Calculated properties

## diffusion of the interstitial C along the (112)[1-10] symmetric tilt grain boundary in C11b WSi2
GGA-PBEsol results
remark: not checked against measurements
E_seg relative to the same defect in bulk WSi₂ (negative = bound): -2.30 eV